| Formula | System | Method | Remark | Result |
|---|---|---|---|---|
| aqueous-phase ligand exchange between [Ta(C6H4O2)(OH)3(H2O)] and C6H6O2 yielding [Ta(C6H4O2)2(OH)(H2O)2] + H2O | ligand, in any protonation state: catecholate | ωB97M-V/SMD//B3LYP-D4 with 12 explicit outer waters | not checked against measurements, and ωB97M-V/SMD's mean absolute error on binding constants is 1.8 log units | log_10 K (25 °C) 3.1; ΔrG⦵(25 °C) -17.7 kJ/mol |
| aqueous equilibrium [NbF5(OH)]⁻ + HF ⇌ [NbF6(H2O)]⁻ | - | r2SCAN-D4/SMD//B3LYP-D4 with 12 explicit outer waters | not checked against measurements, and ωB97M-V/SMD's mean absolute error on binding constants is 1.8 log units | log_10 K (25 °C) -0.5 |
| reaction of [Sb(OH)6]⁻ with HF in water to give [SbF(OH)5]⁻ and H2O | - | ωB97M-V/SMD//B3LYP-D4 with no outer waters | not checked against measurements, and ωB97M-V/SMD's mean absolute error on binding constants is 8.1 log units | log_10 K (25 °C) 8.5; ΔrG⦵(25 °C) -48.6 kJ/mol |
| the aqueous equilibrium [NbO(OH)3(H2O)2] + H3PO4 ⇌ [NbO(H2PO4)(OH)2(H2O)2] + H2O | ligand, in any protonation state: phosphate | ωB97M-V/C-PCM//B3LYP-D4 with no outer waters | not checked against measurements, and ωB97M-V/SMD's mean absolute error on binding constants is 8.1 log units | log_10 K (25 °C) 5.8 |
| aqueous-phase ligand exchange between [Sb(OH)3] and C6H6O2 yielding [Sb(C6H4O2)(OH)(H2O)] + H2O | ligand, in any protonation state: catecholate | LC-ωPBE-D3(BJ)/SMD//B3LYP-D4 with no outer waters | not checked against measurements, and ωB97M-V/SMD's mean absolute error on binding constants is 8.1 log units | log_10 K (25 °C) 1.2 |
| reaction [TaO(OH)3(H2O)2] + C5H8O2 ⇌ [Ta(C5H7O2)(OH)4] + 2 H2O in aqueous solution | ligand, in any protonation state: acetylacetonate | ωB97M-V/SMD//B3LYP-D4 with 12 explicit outer waters plus a DLPNO-CCSD(T) correction found without them | not checked against measurements, and ωB97M-V/SMD's mean absolute error on binding constants is 1.8 log units | log_10 K (25 °C) -0.8 |
| reaction [Zr(OH)4(H2O)2] + C10H16N2O8 ⇌ [Zr(C10H12N2O8)(H2O)2] + 4 H2O in aqueous solution | ligand, in any protonation state: ethylenediaminetetraacetate | r2SCAN-D4/SMD//B3LYP-D4 with no outer waters | not checked against measurements, and ωB97M-V/SMD's mean absolute error on binding constants is 8.1 log units | log_10 K (25 °C) 31.9 |
| aqueous-phase ligand exchange between [TiO(HPO4)(H2O)4] and H3PO4 yielding [TiO(H2PO4)2(H2O)3] + H2O | ligand, in any protonation state: phosphate | r2SCAN-D4/SMD//B3LYP-D4 with 12 explicit outer waters | not checked against measurements, and ωB97M-V/SMD's mean absolute error on binding constants is 1.8 log units | log_10 K (25 °C) 2.0 |
| reaction [WO(OH)3(H2O)2] + Cl⁻ + H⁺ ⇌ [WOCl(OH)2(H2O)2] + H2O in aqueous solution | - | LC-ωPBE-D3(BJ)/SMD//B3LYP-D4 with no outer waters and a literature proton hydration energy | not checked against measurements, and ωB97M-V/SMD's mean absolute error on binding constants is 8.1 log units | log_10 K (25 °C) 11.3 |
| reaction [Hf(OH)4(H2O)2] + C2H6O2 ⇌ [Hf(C2H5O2)(OH)3(H2O)] + 2 H2O in aqueous solution | ligand, in any protonation state: ethylene glycol | ωB97M-V/C-PCM//B3LYP-D4 with no outer waters | not checked against measurements, and ωB97M-V/SMD's mean absolute error on binding constants is 8.1 log units | log_10 K (25 °C) 1.2 |
| [SiO2(OH)2]²⁻ + C2H4O3 ⇌ [SiO(C2H2O3)(OH)2]²⁻ + H2O in water | ligand, in any protonation state: glycolate | ωB97M-V/SMD//B3LYP-D4 with 12 explicit outer waters | not checked against measurements, and ωB97M-V/SMD's mean absolute error on binding constants is 1.8 log units | log_10 K (25 °C) 7.2; ΔrG⦵(25 °C) -40.9 kJ/mol |
| formation of [Ta(H2PO2)(OH)4(H2O)] from [TaO(OH)3(H2O)2], H2PO2⁻ and H⁺ in aqueous solution with release of H2O | ligand, in any protonation state: hypophosphite | r2SCAN-D4/SMD//B3LYP-D4 with 12 explicit outer waters | not checked against measurements, and ωB97M-V/SMD's mean absolute error on binding constants is 1.8 log units | log_10 K (25 °C) 5.4 |
| aqueous equilibrium [NbO(OH)4(H2O)]⁻ + C6H6O2 ⇌ [NbO(C6H4O2)(OH)2(H2O)]⁻ + 2 H2O | ligand, in any protonation state: catecholate | PBE0-D3(BJ)/SMD//B3LYP-D4 with no outer waters | not checked against measurements, and ωB97M-V/SMD's mean absolute error on binding constants is 8.1 log units | log_10 K (25 °C) 10.4 |
| the aqueous equilibrium [MoO2(OH)2(H2O)] + C2H4O2 ⇌ [MoO2(C2H3O2)(OH)(H2O)2] | ligand, in any protonation state: acetate | r2SCAN-D4/SMD//B3LYP-D4 with no outer waters | not checked against measurements, and ωB97M-V/SMD's mean absolute error on binding constants is 8.1 log units | log_10 K (25 °C) -1.1 |
| the aqueous equilibrium [SiO2(OH)2]²⁻ + C6H5NO2 ⇌ [SiO2(C6H4NO2)(OH)]²⁻ + H2O | ligand, in any protonation state: picolinate | ωB97M-V/SMD//B3LYP-D4 with 12 explicit outer waters plus a DLPNO-CCSD(T) correction found without them | not checked against measurements, and ωB97M-V/SMD's mean absolute error on binding constants is 1.8 log units | log_10 K (25 °C) -8.2 |
| the aqueous equilibrium [Ge(H2PO4)(OH)3(H2O)] + H3PO4 ⇌ [Ge(H2PO4)2(OH)2(H2O)] + H2O | ligand, in any protonation state: phosphate | ωB97M-V/SMD//B3LYP-D4 with no outer waters | not checked against measurements, and ωB97M-V/SMD's mean absolute error on binding constants is 8.1 log units | log_10 K (25 °C) 0.7; ΔrG⦵(25 °C) -4.2 kJ/mol |